{"compound": "MoFeIr2", "space_group": "P4/mmm", "method": "HSE06", "formation energy from the elements [eV/atom]": 0.16}